{"compound": "initially bare NiAl(110), after adsorbing 26.0 H per nm²", "system": "removal of one surface atom as AlH3(g), 0.92 nm² cell", "method": "rev-vdW-DF2//r2SCAN+rVV10", "remark": "not checked against measurements; a rebuilt layer, which a real surface needn't reach; an upper bound", "E_removal (easiest site found, any ligands from the surface) [eV]": 1.29}